DFT results

LDA run on CSe2 (carbon diselenide) (space group Pa-3), at 2 GPa finished: enthalpy difference with respect to the P42/mnm structure = -17.44 meV per atom
HSE06 run on CTe2 (carbon ditelluride) (space group Cmce), at 2 GPa (remark: doubtful: it includes the strain energy of another functional's geometry) finished: enthalpy difference with respect to the P42/mnm structure = -38.29 meV per atom